Calculated properties

compound	symmetry	system	method	computed energy band gap [eV]
Pb$_{3}$CdSe$_{2}$Te$_{2}$	R-3m	-	HSE03	0.90
RbHBrI	Pm	on the lattice of CsHBrI	LDA	3.32